Simulation summary

Ir2 Zn3 [P-3m1, #164] by r2SCAN -> lowest optical phonon at the zone centre (negative if imaginary) 89.52 cm⁻¹
Ag1 Ca1 Mg1 Y1 [F-43m, #216], +3.6% uniaxial strain along [110] by optB88-vdW -> lowest optical phonon at the zone centre (negative if imaginary) 73.06 cm⁻¹
Br1 I1 K2 [R-3m, #166] by optB88-vdW -> lowest optical phonon at the zone centre (negative if imaginary) 64.88 cm⁻¹
hcp nickel by HSE06 (remark: doubtful: the run may have ended in a false, metastable or unconverged electronic or spin state) -> lowest optical phonon at the zone centre (negative if imaginary) 133.0 cm⁻¹
Al3 As1 In3 P5 [P3m1, #156] by PBEsol -> lowest optical phonon at the zone centre (negative if imaginary) 35.65 cm⁻¹, mean lattice thermal conductivity at 300 K 18.35 W/(m K), lattice thermal conductivity across the c axis at 300 K 23.00 W/(m K), mean lattice thermal conductivity at 300 K with a single isotope of each element 18.38 W/(m K)
Au3 Nb1 [P4/nmm, #129], on the lattice of VAu3 by PBEsol -> lowest optical phonon at the zone centre (negative if imaginary) -203.2 cm⁻¹
Al2 Ga1 N4 Y1 [Pmm2, #25] by r2SCAN -> lowest optical phonon at the zone centre (negative if imaginary) 131.2 cm⁻¹, mean electronic relative permittivity 5.400, long-wavelength refractive index (mean over directions) 2.324
Cu1 Nb2 Sb3 [P-4m2, #115] by LDA -> lowest optical phonon at the zone centre (negative if imaginary) 92.93 cm⁻¹